Calculated properties

spinel nickel germanate, at a pressure of 7.5 GPa by PBEsol (remark: doubtful: two programs disagree under PBEsol) => optical constant n at 193 nm 1.487
C6H6S6 (#14), at a pressure of 1.5 GPa by TASK => calculated Eg^dir 2.971 eV
CaPb2Te3 (Immm), -1% uniaxial strain along [010] by r²SCAN => electron band mass 0.17 m_0
C18H10Cl2O2S2 (#2), -2.4% uniaxial strain parallel to [100] by HSE06+D3(BJ) (remark: doubtful) => electron band mass 6.25 m_0